Calculated properties

We ran r2SCAN shifted to the HSE06 gap on Na6HfO5 in I4mm and found that its long-wavelength limit of the optical refractive index n∞ is 1.69, its high-frequency dielectric constant is 2.86, its 589 nm refractive index is 1.72, its Δn (long-wavelength limit) is 0.006, its optical birefringence at 589 nm is 0.009 and its Abbe number Vd is 33.